compound	symmetry	system	functional	remark	result
cubic Cu3Bi	Fm-3m, cubic	-	PBEsol	doubtful: the cell is unstable against strain in DFT	elastic modulus C11 86.77 GPa; elastic modulus C12 113.4 GPa; elastic modulus C44 -22.31 GPa
tetragonal TlNaCl2	P4/mmm, tetragonal	-	PBEsol	doubtful: the cell is unstable against strain in DFT	elastic modulus C11 58.31 GPa; elastic modulus C12 9.10 GPa; elastic modulus C13 15.33 GPa; elastic modulus C33 67.45 GPa; elastic modulus C44 -7.91 GPa
Cs2PdI6	Fm-3m	on the lattice of Rb2PdI6	PBEsol	doubtful	elastic modulus C11 16.91 GPa; elastic modulus C12 16.96 GPa; elastic modulus C44 10.54 GPa; VRH shear modulus G 3.40 GPa; isotropic Young's modulus in the Voigt–Reuss–Hill (VRH) scheme 9.57 GPa; VRH Poisson's ratio 0.406
fcc tungsten	-	-	PET-MAD-S 1.6 (machine-learned potential)	doubtful: the cell is unstable against strain in DFT	elastic modulus C11 159.8 GPa; elastic modulus C12 275.7 GPa; elastic modulus C44 -5.76 GPa
cubic CoTiAl	F-43m, cubic	-	SevenNet-l3i5 (machine-learned potential)	-	elastic modulus C11 101.4 GPa; elastic modulus C12 115.1 GPa; elastic modulus C44 -6.88 GPa
cubic PtFe	Pm-3m, cubic	-	PET-OMat-S (machine-learned potential)	not the ground state	elastic modulus C11 72.15 GPa; elastic modulus C12 236.0 GPa; elastic modulus C44 98.32 GPa
cubic CsNaSe	F-43m, cubic	-	MACE-MPA-0 (machine-learned potential)	doubtful: the cell is unstable against strain in DFT	elastic modulus C11 21.11 GPa; elastic modulus C12 3.84 GPa; elastic modulus C44 -13.34 GPa
rhombohedral AsBN2	R3m, rhombohedral	-	rev-vdW-DF2	doubtful: the cell is unstable against strain in DFT	elastic modulus C11 472.6 GPa; elastic modulus C12 106.5 GPa; elastic modulus C13 1.99 GPa; elastic modulus C33 33.32 GPa; elastic modulus C44 -92.89 GPa
hexagonal Pd2Pt2GeSi	P-6m2, hexagonal	-	PET-OMat-S (machine-learned potential)	-	elastic modulus C11 146.0 GPa; elastic modulus C12 277.1 GPa; elastic modulus C13 146.0 GPa; elastic modulus C33 191.0 GPa; elastic modulus C44 30.63 GPa
trigonal Hf5NbC4	P-3m1, trigonal	-	MACE-MPA-0 (machine-learned potential)	-	elastic modulus C11 342.1 GPa; elastic modulus C12 103.4 GPa; elastic modulus C13 67.01 GPa; elastic modulus C33 287.4 GPa; elastic modulus C44 -76.63 GPa
rhombohedral Al2PCl	R-3m, rhombohedral	-	PET-OMat-S (machine-learned potential)	-	elastic modulus C11 76.18 GPa; elastic modulus C12 34.04 GPa; elastic modulus C13 35.72 GPa; elastic modulus C33 78.41 GPa; elastic modulus C44 -1.46 GPa
Ti	Im-3m	-	GFN1-xTB (tight binding)	-	elastic modulus C11 107.8 GPa; elastic modulus C12 153.4 GPa; elastic modulus C44 94.01 GPa